Computed values

Task: estimate the r2SCAN+U+rVV10 result for TaMnO<sub>4</sub> [P-1].
Answer: magnetization M 0.00 μ_B/atom

Task: estimate the r2SCAN+rVV10 result for Pb<sub>4</sub>Pt<sub>3</sub>Rb<sub>2</sub> [Fmmm] (non-spin-polarized).
Answer: theoretical density 10.99 g/cm³, cohesive energy per atom 3.83 eV/atom and total density of states (TDOS) at E<sub>F</sub> 0.45 per eV per atom

Task: estimate the r2SCAN+rVV10 result for Ir<sub>2</sub>PbSe<sub>4</sub> [C2/m].
Answer: magnetization M 0.00 μ_B/atom

Task: estimate the r2SCAN+rVV10 result for MoNbSrBaO<sub>6</sub> [I-4].
Answer: formation enthalpy -2.98 eV/atom